Simulation summary

formula & symmetry & system & method & remark & result & expt. \\
\hline
SnS2 & - & As substituting for S in a sheet, 1 in 24 & PBE+D3(BJ) & doubtful: it includes the strain energy of another functional's geometry & substitution energy E_sub 2.3 eV & - \\
ZrSiC2 & P3m1 & neutral Si vacancy (site 2 of 2), 32-atom cell, from the pure elements & SevenNet-l3i5 (machine-learned potential) & - & formation enthalpy 6.0 eV & - \\
L10 NiPd & P4/mmm & (110) surface, 7.7 Å film & PET-OMat-S (machine-learned potential) & - & specific surface energy 1.8 J m-2 & - \\
Sn3S2Se4 & Cm & sheet, 1 layer & PBE+D3(BJ) & - & cleavage energy E_cl 0.3 J m-2 & - \\
MgVAsO6 & Cm & - & PET-OMat-S (machine-learned potential) & - & Γ-point frequency of the computational cell's topmost phonon branch 944.4 cm⁻¹ & - \\
RuTeSe & P2_13 & - & GGA-PBEsol & - & mean atomic volume 19 Å³/atom & - \\
MnAsO3 & R3m & - & GGA-PBEsol & - & unit cell dimension a 5.469 Å; cell length c 7.234 Å; crystallographic density D_x 4.728 g/cm^3; average nearest-neighbor distance 1.873 Å; shortest interatomic distance d_min 1.857 Å & - \\
Fe2PtNi9 & Cmmm & Al-on-Ni substitution (Al_Ni) (site 4 of 4), 11.1% Al doping & GGA-PBEsol & - & near-E_F spin polarization -41.71 % & - \\
MgSnN2 & P-6m2 & neutral vacant N site (Vac_N) (next to 2 Mg and 3 Sn), 32 atoms per supercell & DFT-LDA & doubtful & average DOS within approximately ±0.4 eV of the Fermi level 0.097 states/eV per atom & - \\
Ga3Al2PAs4 & Cm & - & GFN1-xTB (tight binding) & - & mean atomic volume 23 Å³/atom & - \\
CoAlO3(11-20) surface & R-3 & 4.8-Å-thick slab & GGA-PBEsol & - & average nearest-neighbor distance 1.815 Å; vertical distance between the film's topmost and bottommost nuclei 4.274 Å; shortest interatomic distance d_min 1.770 Å & - \\
BiSb3SeTe5 & - & P substituting for Te (site 1 of 5) in a sheet, 10% P & GGA-PBEsol & - & z_max − z_min of the atomic positions 7.442 Å; ⟨d⟩ from the doped site to its 3 NNs 2.633 Å; change in the in-plane area per atom -2.853 % & - \\
rutile MoO2(100) surface & - & 9.3-Å-thick slab & GGA-PBE & - & magnetic moment 0.3 μ_B/atom & - \\
PbSnS2 & - & 2D form & GGA-PBE & - & ionisation energy 4.4 eV & - \\
BaNaCuO2 & C2/c & - & MACE-MPA-0 (machine-learned potential) & - & B_0 46 GPa & - \\
TiNbN2 & P-6m2 & - & GGA-PBEsol & - & unit cell dimension a 2.906 Å; cell length c 5.519 Å; crystallographic density D_x 6.942 g/cm^3; average nearest-neighbor distance 2.164 Å; shortest interatomic distance d_min 2.156 Å & - \\
AlGa3Te2Se2 & - & 2D form & vdW-DF2 & doubtful & ionisation energy 5.1 eV & - \\
WMoSe3Te & C2/m & 2D form, 2-layer & GGA-PBE & - & ionisation energy 4.5 eV & - \\
InGaAl2Sb4 & Pm & neutral vacant In site (Vac_In), 32-atom supercell, referenced to the pure elements & GGA-PBEsol & - & formation enthalpy 2.1 eV & - \\
LaGaTe3 & P3m1 & - & PBE+D3(BJ) & - & unit cell dimension a 4.413 Å; cell length c 10.20 Å; crystallographic density D_x 5.710 g/cm^3; average nearest-neighbor distance 2.845 Å; average spacing between adjacent layers 10.20 Å & LaGaTe3 (hexagonal): density 6.41 g/cm³ (X-ray density) \\
Li3Al2 & R-3m & (0001) surface, 4.7 Å film & GGA-PBE & - & average DOS within approximately ±0.2 eV of the Fermi level 0.575 states/eV per atom & - \\
alpha-Ga2O3(0001) surface & - & 9.0-Å-thick slab & AM05 & - & E_vac − E_CBM 3.9 eV & Ga2O3 (β): electron affinity 4 eV (bulk) \\
As2S3 & - & 2D form & GGA-PBEsol & - & ionisation energy 5.6 eV & - \\
L10 MnGa & P4/mmm & (110) surface, 3.8 Å film & r²SCAN & - & average DOS within approximately ±0.2 eV of the Fermi level 0.644 states/eV per atom; near-E_F spin polarization -29.93 %; largest local magnetic moment (spin contribution) 3.892 Bohr magnetons & - \\
In4GaSc3N8 & P3m1 & neutral vacant N site (Vac_N) (site 7 of 8), 48 atoms per supercell & r²SCAN & - & average outward displacement of the defect's nearest neighbors 0.084 Å; largest displacement of a host atom 0.194 Å & - \\
SiSn & R3m & neutral Sn vacancy (next to 1 Si and 3 Sn), 32-atom cell, Si-rich & SCAN & doubtful: it includes the strain energy of another functional's geometry & formation enthalpy 1.9 eV & - \\
LaYO3 & P21/m & - & r²SCAN & - & computed VBM–CBM gap 4.4 eV & - \\
zincblende MgSe(110) surface & - & 6.3-Å-thick slab & GGA-PBEsol & - & E_vac − E_CBM 3.4 eV & - \\
alpha-SnS(010) surface & - & 8.1-Å-thick slab & GGA-PBE & - & average nearest-neighbor distance 2.563 Å; vertical distance between the film's topmost and bottommost nuclei 5.940 Å; shortest interatomic distance d_min 2.521 Å & - \\
TiMo3CN3 & P3m1 & - & GGA-PBEsol & - & E_form -0.7 eV/atom & - \\
Zn6As2PBr3 & P1 & - & GGA-PBEsol & - & average distance between P and its 4 nearest neighbours 2.299 Å & - \\
CsAuO(100) surface & Cmcm & 5.8-Å-thick slab & GGA-PBE & doubtful: it includes the strain energy of another functional's geometry & specific surface energy 0.2 J m-2 & - \\